Relaxed structures from a DFT study of an Al vacancy near the interface of pseudomorphic Al0.5Ga0.5N on GaN(0001)

They can include metastable forms and reference structures, such as a clean host or a free molecule. Learned potentials proposed many of the starting structures, and made any amorphous part.

A periodic cell (Al79Ga240N320, charge +2, net moment 1 μB), relaxed in HSE06:
639
Lattice="12.7344 11.0283 0 -12.7344 11.0283 0 0 0 25.6158" pbc="T T T"
N 6.508 7.148 0.432
N 0.011 1.841 0.722
N -4.772 4.593 0.675
N -1.58 4.598 0.721
N 1.603 4.59 0.679
N 4.789 4.552 0.736
N -6.365 7.347 0.678
N -3.173 7.348 0.721
N 0.019 7.345 0.67
N 3.221 7.343 0.696
N -11.135 10.108 0.724
N -7.958 10.102 0.68
N -4.768 10.098 0.724
N -1.584 10.096 0.676
N 1.606 10.102 0.712
N 4.78 10.094 0.654
N 7.996 10.111 0.699
N 11.153 10.112 0.682
N -6.359 12.847 0.728
N -3.174 12.841 0.683
N -9.547 12.86 0.677
N 0.007 12.861 0.725
N 3.183 12.862 0.678
N 6.376 12.863 0.709
N 9.56 12.87 0.679
N -4.748 15.558 0.721
N -1.581 15.616 0.739
N 1.593 15.621 0.682
N 4.781 15.622 0.721
N 0.01 18.379 0.684
N 3.19 18.378 0.723
N -3.14 18.382 0.766
Ga 6.401 9.185 1.189
Ga -3.186 3.674 1.334
Ga -4.777 6.426 1.334
Ga 4.825 6.404 1.279
Ga -6.369 9.177 1.338
Ga 0.003 9.185 1.337
Ga -7.963 11.925 1.347
Ga -1.583 11.928 1.342
Ga 4.783 11.948 1.32
Ga 11.142 11.947 1.336
Ga 7.972 11.953 1.333
Ga 3.185 14.702 1.336
Ga 6.377 14.704 1.339
Ga 1.598 17.456 1.339
Ga 4.785 17.459 1.347
Ga 0.002 20.214 1.341
Ga 3.155 3.645 1.368
Ga 0 3.672 1.353
Ga -1.584 6.431 1.351
Ga 1.583 6.409 1.355
Ga -9.543 9.185 1.352
Ga -3.172 9.183 1.352
Ga 3.212 9.22 1.359
Ga 9.575 9.205 1.36
Ga -11.14 11.939 1.355
Ga -4.755 11.927 1.361
Ga 1.605 11.953 1.351
Ga -6.323 14.662 1.4
Ga -3.147 14.658 1.365
Ga 0.02 14.7 1.357
Ga -4.669 17.387 1.361
Ga -1.547 17.455 1.37
N 4.806 6.427 3.227
N 6.38 9.142 3.186
N -3.178 3.671 3.292
N 0.011 3.675 3.302
N 3.19 3.67 3.303
N -4.769 6.428 3.292
N -1.577 6.43 3.3
N 1.608 6.426 3.291
N -9.544 9.186 3.304
N -6.363 9.184 3.296
N -3.173 9.185 3.303
N 0.01 9.181 3.29
N 3.196 9.178 3.289
N 9.566 9.184 3.306
N -11.133 11.946 3.304
N -7.955 11.94 3.299
N -4.766 11.94 3.309
N -1.583 11.935 3.298
N 1.603 11.937 3.3
N 4.785 11.931 3.278
N 7.966 11.937 3.288
N 11.149 11.944 3.294
N -6.355 14.69 3.324
N -3.169 14.686 3.313
N 0.013 14.695 3.308
N 3.19 14.694 3.293
N 6.376 14.699 3.295
N -4.759 17.44 3.29
N -1.575 17.451 3.317
N 1.598 17.454 3.297
N 4.784 17.457 3.301
N 0.006 20.213 3.298
Ga 0.004 1.833 3.937
Ga -4.77 4.59 3.933
Ga -1.589 4.589 3.935
Ga 1.596 4.588 3.948
Ga 4.786 4.591 3.93
Ga -6.36 7.345 3.937
Ga -3.178 7.345 3.934
Ga 0.009 7.349 3.94
Ga 3.206 7.342 3.916
Ga 6.387 7.342 3.916
Ga -11.137 10.103 3.938
Ga -7.953 10.099 3.942
Ga -4.769 10.096 3.939
Ga -1.582 10.1 3.941
Ga 1.6 10.102 3.935
Ga 4.805 10.09 3.897
Ga 7.958 10.092 3.898
Ga 11.154 10.109 3.941
Ga -9.544 12.854 3.95
Ga 0.009 12.857 3.938
Ga 3.197 12.856 3.931
Ga 6.375 12.859 3.922
Ga 9.555 12.86 3.931
Ga -1.575 15.612 3.949
Ga 1.604 15.617 3.94
Ga 4.783 15.616 3.93
Ga -3.164 18.377 3.939
Ga 0.015 18.377 3.946
Ga 3.191 18.373 3.936
Ga -6.361 12.844 3.953
Ga -3.171 12.849 3.952
Ga -4.755 15.605 3.955
N 0.005 1.835 5.892
N -4.77 4.59 5.888
N -1.586 4.59 5.89
N 1.599 4.591 5.894
N 4.782 4.595 5.881
N -6.361 7.348 5.891
N -3.176 7.346 5.89
N 0.011 7.346 5.89
N 3.199 7.341 5.869
N 6.374 7.343 5.867
N -11.138 10.106 5.893
N -7.954 10.105 5.896
N -4.77 10.103 5.894
N -1.583 10.101 5.894
N 1.602 10.099 5.886
N 4.792 10.095 5.858
N 7.956 10.097 5.862
N 11.148 10.105 5.894
N -9.544 12.863 5.899
N -6.362 12.859 5.901
N -3.177 12.857 5.902
N 0.007 12.858 5.893
N 3.192 12.857 5.886
N 6.372 12.859 5.879
N 9.555 12.86 5.886
N -4.768 15.616 5.9
N -1.585 15.616 5.901
N 1.599 15.617 5.894
N 4.781 15.617 5.887
N -3.178 18.373 5.89
N 0.007 18.376 5.898
N 3.189 18.376 5.892
Ga -3.181 3.67 6.524
Ga 0.003 3.672 6.531
Ga 3.191 3.673 6.531
Ga -4.77 6.427 6.526
Ga -1.586 6.427 6.528
Ga 1.603 6.43 6.526
Ga 4.786 6.429 6.527
Ga -9.547 9.184 6.53
Ga -6.362 9.184 6.53
Ga -3.178 9.183 6.53
Ga 0.009 9.184 6.529
Ga 3.198 9.183 6.513
Ga 6.375 9.182 6.518
Ga 9.551 9.187 6.519
Ga -11.139 11.943 6.533
Ga -7.955 11.94 6.538
Ga -4.769 11.938 6.538
Ga -1.583 11.939 6.533
Ga 1.601 11.94 6.526
Ga 4.785 11.935 6.513
Ga 7.961 11.937 6.513
Ga 11.146 11.944 6.527
Ga -6.363 14.698 6.533
Ga -3.174 14.696 6.538
Ga 0.009 14.697 6.532
Ga 3.192 14.697 6.524
Ga 6.372 14.697 6.521
Ga -4.768 17.457 6.528
Ga -1.585 17.456 6.533
Ga 1.599 17.456 6.531
Ga 4.78 17.455 6.526
Ga 0.005 20.215 6.531
N -3.181 3.672 8.479
N 0.005 3.674 8.487
N 3.189 3.675 8.485
N -4.772 6.43 8.481
N -1.587 6.43 8.485
N 1.599 6.432 8.481
N 4.78 6.43 8.482
N -9.549 9.187 8.488
N -6.365 9.188 8.485
N -3.181 9.187 8.487
N 0.005 9.186 8.483
N 3.19 9.184 8.473
N 6.37 9.183 8.474
N 9.55 9.187 8.479
N -11.14 11.946 8.489
N -7.957 11.945 8.491
N -4.774 11.944 8.493
N -1.588 11.943 8.487
N 1.595 11.941 8.483
N 4.779 11.938 8.471
N 7.961 11.939 8.474
N 11.145 11.945 8.481
N -6.366 14.702 8.489
N -3.182 14.701 8.491
N 0.003 14.7 8.489
N 3.187 14.699 8.48
N 6.369 14.699 8.48
N -4.775 17.459 8.482
N -1.591 17.458 8.489
N 1.594 17.458 8.485
N 4.778 17.458 8.484
N 0.002 20.216 8.485
Ga 0 1.835 9.121
Ga -4.773 4.592 9.113
Ga -1.592 4.591 9.119
Ga 1.597 4.594 9.12
Ga 4.777 4.593 9.127
Ga -6.364 7.349 9.117
Ga -3.182 7.348 9.119
Ga 0.005 7.349 9.117
Ga 3.188 7.35 9.121
Ga 6.371 7.35 9.121
Ga -11.142 10.106 9.123
Ga -7.956 10.105 9.121
Ga -4.774 10.104 9.123
Ga -1.587 10.106 9.119
Ga 1.597 10.104 9.117
Ga 4.78 10.105 9.114
Ga 7.959 10.105 9.116
Ga 11.144 10.107 9.114
Ga -9.548 12.865 9.123
Ga -6.366 12.863 9.127
Ga -3.179 12.863 9.123
Ga 0.003 12.861 9.122
Ga 3.19 12.862 9.111
Ga 6.368 12.86 9.11
Ga 9.552 12.863 9.111
Ga -4.773 15.622 9.123
Ga -1.589 15.62 9.124
Ga 1.597 15.62 9.118
Ga 4.777 15.618 9.116
Ga -3.183 18.378 9.12
Ga 0.004 18.378 9.119
Ga 3.185 18.376 9.121
N -0.003 1.836 11.08
N -4.774 4.595 11.069
N -1.595 4.593 11.078
N 1.596 4.597 11.079
N 4.773 4.596 11.087
N -3.186 7.35 11.078
N 3.183 7.349 11.082
N -6.366 7.353 11.073
N 0.004 7.351 11.075
N 6.367 7.352 11.078
N -11.146 10.107 11.082
N -7.958 10.11 11.077
N -4.779 10.108 11.082
N -1.59 10.11 11.075
N 1.592 10.105 11.078
N 4.778 10.107 11.073
N 7.954 10.105 11.077
N 11.143 10.109 11.072
N -9.549 12.869 11.08
N -6.37 12.867 11.087
N -3.182 12.867 11.079
N -0.003 12.864 11.081
N 3.186 12.866 11.069
N 6.364 12.863 11.071
N 9.551 12.866 11.069
N -4.776 15.625 11.082
N -1.596 15.621 11.082
N 1.593 15.624 11.074
N 4.772 15.621 11.075
N -3.189 18.377 11.081
N 0 18.381 11.075
N 3.18 18.378 11.08
Ga -3.188 3.673 11.711
Ga 0 3.676 11.704
Ga 3.182 3.675 11.723
Ga -4.779 6.43 11.713
Ga -1.592 6.433 11.703
Ga 1.591 6.433 11.72
Ga 4.777 6.434 11.715
Ga -9.551 9.19 11.707
Ga -6.371 9.187 11.717
Ga -3.183 9.19 11.705
Ga -0.003 9.189 11.713
Ga 3.186 9.19 11.708
Ga 6.365 9.187 11.72
Ga 9.552 9.191 11.704
Ga -11.143 11.947 11.707
Ga -7.962 11.944 11.719
Ga -4.774 11.948 11.709
Ga -1.594 11.946 11.718
Ga 1.594 11.948 11.701
Ga 4.773 11.946 11.71
Ga 7.959 11.948 11.7
Ga 11.138 11.944 11.713
Ga -6.367 14.706 11.715
Ga -3.186 14.703 11.72
Ga 0.001 14.705 11.707
Ga 3.181 14.703 11.713
Ga 6.368 14.704 11.699
Ga -4.78 17.461 11.724
Ga -1.591 17.462 11.707
Ga 1.588 17.46 11.717
Ga 4.776 17.461 11.704
Ga -0.004 20.216 11.717
N -3.217 3.66 13.68
N 0.028 3.695 13.66
N 3.155 3.663 13.698
N -4.81 6.418 13.681
N 1.562 6.42 13.695
N -1.565 6.453 13.659
N 4.803 6.453 13.677
N -9.524 9.209 13.662
N -6.401 9.174 13.685
N -3.157 9.21 13.661
N -0.035 9.176 13.682
N 3.21 9.206 13.669
N 6.334 9.171 13.693
N 9.579 9.21 13.659
N -7.992 11.931 13.689
N -1.627 11.934 13.687
N 4.741 11.933 13.679
N 11.109 11.931 13.682
N -11.115 11.966 13.663
N -4.748 11.968 13.666
N 1.618 11.969 13.657
N 7.986 11.967 13.655
N -6.343 14.727 13.677
N -3.218 14.691 13.689
N 0.025 14.726 13.663
N 3.149 14.69 13.681
N 6.394 14.724 13.654
N -4.813 17.448 13.697
N 1.556 17.447 13.685
N -1.566 17.481 13.663
N 4.802 17.481 13.659
N -0.035 20.202 13.686
Ga -0.003 1.839 14.275
Al -4.781 4.596 14.259
Ga -1.595 4.598 14.272
Al 1.584 4.595 14.262
Ga 4.775 4.603 14.296
Al -6.373 7.352 14.261
Ga -3.187 7.355 14.273
Al -0.009 7.356 14.259
Ga 3.186 7.355 14.29
Al 6.36 7.354 14.282
Ga -11.145 10.11 14.277
Al -7.964 10.108 14.264
Ga -4.777 10.112 14.276
Al -1.599 10.113 14.262
Ga 1.587 10.117 14.27
Al 4.771 10.116 14.259
Ga 7.962 10.116 14.273
Al 11.138 10.11 14.264
Al -9.556 12.863 14.264
Ga -6.368 12.867 14.279
Al -3.188 12.87 14.267
Ga -0.002 12.873 14.275
Al 3.178 12.871 14.258
Ga 6.367 12.872 14.27
Al 9.546 12.868 14.259
Al -4.778 15.626 14.269
Ga -1.594 15.629 14.282
Al 1.586 15.626 14.264
Ga 4.774 15.627 14.273
Ga -3.182 18.386 14.278
Al -0.006 18.381 14.267
Ga 3.181 18.382 14.277
N 0.023 1.856 16.236
N -4.814 4.581 16.156
N -1.569 4.616 16.233
N 1.55 4.577 16.163
N -6.407 7.337 16.159
N -0.043 7.341 16.158
N 6.322 7.335 16.198
N -3.163 7.373 16.233
N -11.121 10.127 16.238
N -7.998 10.093 16.163
N -4.753 10.13 16.237
N -1.632 10.097 16.161
N 1.609 10.136 16.231
N 4.737 10.102 16.156
N 7.988 10.133 16.233
N 11.103 10.092 16.164
N -9.589 12.846 16.164
N -6.344 12.886 16.243
N -3.223 12.856 16.168
N 0.019 12.892 16.236
N 3.143 12.856 16.156
N 6.391 12.89 16.229
N 9.515 12.853 16.156
N -4.811 15.61 16.169
N -1.573 15.648 16.245
N 1.551 15.611 16.162
N 4.798 15.645 16.233
N -3.161 18.403 16.239
N -0.043 18.365 16.167
N 3.204 18.4 16.237
N 4.799 4.624 16.281
N 3.212 7.37 16.273
Ga -3.201 3.676 16.796
Al -0.009 3.678 16.794
Ga 3.157 3.663 16.789
Ga -4.793 6.431 16.798
Al -1.6 6.439 16.792
Ga 1.559 6.427 16.784
Al 4.776 6.445 16.843
Al -9.553 9.194 16.798
Ga -6.382 9.186 16.8
Al -3.186 9.196 16.794
Ga -0.019 9.194 16.795
Al 3.179 9.217 16.781
Ga 6.356 9.21 16.79
Al 9.552 9.197 16.804
Al -11.148 11.947 16.797
Ga -7.973 11.94 16.801
Ga -1.607 11.949 16.801
Ga 11.125 11.944 16.8
Al -4.773 11.951 16.798
Al 1.589 11.964 16.791
Ga 4.761 11.959 16.794
Al 7.96 11.961 16.792
Al -6.354 14.705 16.798
Ga -3.196 14.705 16.813
Al -0.002 14.716 16.799
Ga 3.167 14.709 16.799
Al 6.366 14.714 16.794
Ga -4.777 17.459 16.8
Al -1.595 17.472 16.809
Ga 1.574 17.462 16.805
Al 4.773 17.468 16.796
Ga -0.017 20.215 16.805
N 0.024 3.697 18.693
N -1.573 6.457 18.69
N -9.525 9.214 18.695
N -3.157 9.214 18.692
N 3.2 9.242 18.678
N 6.333 9.206 18.747
N 9.577 9.207 18.704
N -11.12 11.965 18.695
N -4.744 11.968 18.698
N 1.613 11.986 18.689
N 7.988 11.984 18.685
N -6.32 14.719 18.705
N 0.02 14.737 18.698
N 6.393 14.734 18.689
N -1.576 17.491 18.713
N 4.799 17.488 18.692
N 3.131 3.647 18.761
N -3.222 3.667 18.757
N -4.817 6.421 18.759
N 1.528 6.415 18.754
N 4.799 6.463 18.838
N -6.406 9.176 18.763
N -0.042 9.181 18.761
N -7.997 11.932 18.768
N -1.633 11.939 18.765
N 4.734 11.948 18.752
N 11.102 11.932 18.762
N -3.229 14.699 18.783
N 3.141 14.7 18.759
N -4.803 17.45 18.766
N 1.546 17.452 18.768
N -0.042 20.203 18.768
Ga -0.004 1.841 19.327
Ga 4.776 4.516 19.271
Al -4.79 4.598 19.326
Ga -1.597 4.604 19.325
Al 1.566 4.59 19.321
Al -6.383 7.351 19.327
Ga -3.191 7.361 19.325
Al -0.038 7.361 19.32
Ga 3.097 7.417 19.259
Al 6.428 7.417 19.297
Ga -11.145 10.11 19.331
Al -7.973 10.102 19.328
Ga -4.774 10.111 19.327
Al -1.611 10.116 19.325
Ga 1.576 10.145 19.321
Al 4.764 10.135 19.319
Ga 7.972 10.143 19.334
Al 11.129 10.11 19.334
Al -9.571 12.846 19.327
Ga -6.357 12.853 19.33
Al -3.196 12.871 19.334
Ga -0.004 12.887 19.328
Al 3.17 12.881 19.324
Ga 6.369 12.884 19.327
Al 9.539 12.874 19.325
Ga -1.591 15.639 19.342
Al 1.576 15.63 19.331
Ga 4.775 15.636 19.328
Al -0.018 18.383 19.341
Ga 3.181 18.387 19.331
Al -4.78 15.641 19.357
Ga -3.184 18.393 19.364
N -4.815 4.582 21.22
N 1.555 4.583 21.224
Al 4.763 6.455 21.217
N -6.412 7.336 21.222
N -0.046 7.341 21.22
N 6.335 7.382 21.21
N -8.002 10.091 21.225
N -1.638 10.099 21.222
N 4.715 10.11 21.198
N 11.097 10.091 21.229
N -9.591 12.851 21.228
N -3.231 12.862 21.231
N 3.135 12.864 21.215
N 9.516 12.86 21.216
N 1.541 15.614 21.225
N -0.066 18.364 21.238
N 0.026 1.861 21.292
N -1.562 4.62 21.289
N 4.799 4.609 21.29
N -3.162 7.375 21.289
N 3.179 7.391 21.272
N -11.122 10.129 21.295
N -4.752 10.13 21.292
N 1.605 10.143 21.286
N 7.994 10.148 21.277
N -6.342 12.889 21.298
N 0.015 12.899 21.292
N 6.389 12.894 21.287
N -4.832 15.646 21.274
N 4.797 15.649 21.29
N -1.58 15.654 21.308
N 3.199 18.402 21.294
N -3.213 18.392 21.355
Ga 3.158 3.668 21.84
Ga 1.557 6.432 21.83
Ga -0.022 9.2 21.849
Al 3.183 9.229 21.828
Al 1.587 11.975 21.849
Ga -3.2 3.677 21.857
Al -0.007 3.68 21.858
Ga -4.796 6.43 21.857
Al -1.603 6.439 21.852
Al -9.556 9.193 21.862
Ga -6.383 9.183 21.858
Al -3.186 9.195 21.858
Ga 6.343 9.248 21.918
Al 9.537 9.211 21.875
Al -11.151 11.947 21.857
Ga -7.975 11.934 21.855
Al -4.771 11.947 21.858
Ga 11.121 11.948 21.858
Ga -1.608 11.952 21.857
Ga 4.754 11.962 21.859
Al 7.961 11.968 21.862
Al -6.36 14.702 21.855
Ga -3.2 14.711 21.871
Al -0.006 14.722 21.866
Ga 3.163 14.714 21.858
Al 6.365 14.717 21.859
Ga -4.871 17.497 21.943
Al -1.619 17.474 21.887
Ga 1.564 17.463 21.863
Al 4.769 17.469 21.861
Ga -0.024 20.218 21.866
N -1.565 6.456 23.749
N 3.205 9.248 23.73
N 1.612 11.999 23.749
N 8.019 12.028 23.749
N -3.207 3.678 23.817
N 0.05 3.708 23.756
N 3.162 3.666 23.814
N -4.814 6.419 23.817
N 1.554 6.421 23.804
N -9.523 9.212 23.758
N -6.403 9.171 23.819
N -3.146 9.208 23.755
N -0.035 9.177 23.815
N 9.582 9.228 23.768
N 6.327 9.41 23.768
N -7.997 11.922 23.821
N -1.628 11.931 23.818
N 11.113 11.941 23.819
N -11.115 11.967 23.754
N -4.729 11.953 23.757
N 4.704 11.987 23.813
N -6.316 14.685 23.758
N -3.23 14.691 23.834
N 0.018 14.741 23.763
N 3.133 14.712 23.818
N 6.398 14.741 23.753
N -1.614 17.494 23.786
N 1.535 17.453 23.822
N 4.801 17.49 23.756
N -0.044 20.204 23.825
N -4.956 17.459 24.053
Ga 7.942 10.152 24.349
Ga 0.001 1.844 24.388
Al -4.781 4.598 24.392
Ga -1.587 4.602 24.387
Al 1.585 4.593 24.409
Al -6.378 7.348 24.395
Ga -3.192 7.354 24.386
Al -0.057 7.363 24.393
Ga -11.145 10.103 24.39
Al -7.969 10.089 24.398
Ga -4.767 10.092 24.39
Al -1.604 10.112 24.395
Al 11.136 10.123 24.4
Ga 1.558 10.18 24.381
Al 4.799 10.159 24.364
Al -9.572 12.819 24.401
Ga -6.343 12.788 24.399
Al -3.181 12.855 24.403
Ga -0.009 12.89 24.39
Al 3.168 12.901 24.395
Ga 6.372 12.878 24.366
Al 9.555 12.888 24.394
Ga -1.594 15.637 24.408
Al 1.578 15.636 24.399
Ga 4.777 15.634 24.384
Al -0.022 18.386 24.403
Ga 3.178 18.382 24.387
Ga 4.82 4.279 24.501
Ga 2.889 7.572 24.479
Al -4.78 15.554 24.466
Ga -3.196 18.448 24.456
N 6.509 6.73 24.685
